Computed values

We ran PBEsol on HSE06 geometries on substitutional Cu on the Ti site in rutile (TiO2) (charge 0, spin 3/2, about C1 symmetry, nucleus: Ti with 6 O at 1.81 to 2.14 Å, 3.06 Å from the atom with the most spin) (remark: not checked against measurements; a lower, rearranged state exists; the sign means little, as η is near 1) and found that its quadrupole coupling eQVzz/h of ⁴⁷Ti is -22.7 MHz.